Simulation summary

At the revPBE level, C2HfNb (P4/mmm) shows a density of states within about 0.2 eV of the Fermi energy of 0.305 states/eV per atom and a mean Fermi speed of 6.935 10⁵ m/s.
At the PBEsol level, Ga2LiPt (Fm-3m) shows a density of states within about 0.2 eV of the Fermi energy of 0.226 states/eV per atom, a mean Fermi speed of 10.74 10⁵ m/s, a Hill shear modulus of 37.11 GPa, a modulus of elasticity (Hill average) of 100.8 GPa, a C11 of 136.4 GPa and a C12 of 110.1 GPa.
According to r2SCAN, titanium(III) nitride has a density of states within about 0.2 eV of the Fermi energy of 0.409 states/eV per atom, a mean Fermi speed of 7.272 10⁵ m/s, a directionally averaged bare plasma frequency of 7.840 eV and a bulk resistivity × MFP, directional mean of 6.065 10⁻¹⁶ Ω m². When TiN (Fm-3m) is measured, the plasma energy is 7 eV.
According to PBEsol, rocksalt lutetium monosulfide ((001)-plane biaxial strain: +1.5%) has a density of states within about 0.2 eV of the Fermi energy of 0.416 states/eV per atom, a mean Fermi speed of 9.246 10⁵ m/s, a directionally averaged bare plasma frequency of 7.240 eV, a Drude plasma frequency for light polarized in the basal plane of 7.190 eV, a Drude plasma energy ħω_p along the c axis of 7.340 eV and a bulk resistivity × MFP, directional mean of 9.377 10⁻¹⁶ Ω m².
At the PBE level, Ni3S2Sn2 (R-3m) (using the Rh3Sn2S2 cell parameters) shows a density of states within about 0.2 eV of the Fermi energy of 0.509 states/eV per atom.
At the PBEsol level, TiTaNb2 (P4mm) (on the lattice of TiTaMo2) shows a density of states within about 0.2 eV of the Fermi energy of 1.510 states/eV per atom, a mean Fermi speed of 4.104 10⁵ m/s, a directionally averaged bare plasma frequency of 7.537 eV, a Drude plasma frequency for light polarized in the basal plane of 7.880 eV, a Drude plasma energy ħω_p along the c axis of 6.797 eV and a bulk resistivity × MFP, directional mean of 4.462 10⁻¹⁶ Ω m².
According to r2SCAN, SiWZr (P3m1) has a density of states within about 0.2 eV of the Fermi energy of 0.503 states/eV per atom, a mean Fermi speed of 4.053 10⁵ m/s, a directionally averaged bare plasma frequency of 3.788 eV, a Drude plasma frequency for light polarized in the basal plane of 4.169 eV, a Drude plasma energy ħω_p along the c axis of 2.876 eV and a bulk resistivity × MFP, directional mean of 16.43 10⁻¹⁶ Ω m².
According to AM05, phi-AgIn2 ((001)-plane biaxial strain: -1%) has a density of states within about 0.2 eV of the Fermi energy of 0.385 states/eV per atom.
At the r2SCAN+rVV10 level, full-Heusler HfNi2Sn shows a density of states within about 0.2 eV of the Fermi energy of 0.485 states/eV per atom and a mean Fermi speed of 4.256 10⁵ m/s.
At the r2SCAN level, PtZn (P4/mmm) (on the lattice of NiZn) shows a density of states within about 0.2 eV of the Fermi energy of 0.164 states/eV per atom, a mean Fermi speed of 13.27 10⁵ m/s, a directionally averaged bare plasma frequency of 8.421 eV, a Drude plasma frequency for light polarized in the basal plane of 7.330 eV, a Drude plasma energy ħω_p along the c axis of 10.26 eV and a bulk resistivity × MFP, directional mean of 9.862 10⁻¹⁶ Ω m².
According to PBE+SOC, hafnium(III) nitride (Fm-3m) (using the HfC cell parameters) has a density of states within about 0.2 eV of the Fermi energy of 0.333 states/eV per atom and a mean Fermi speed of 9.917 10⁵ m/s.
At the PBEsol level, PdTe2 (P-3m1) shows a density of states within about 0.2 eV of the Fermi energy of 0.479 states/eV per atom, a mean Fermi speed of 6.689 10⁵ m/s, a Hill shear modulus of 30.89 GPa, a modulus of elasticity (Hill average) of 80.71 GPa, a C11 of 128.8 GPa and a C12 of 54.16 GPa.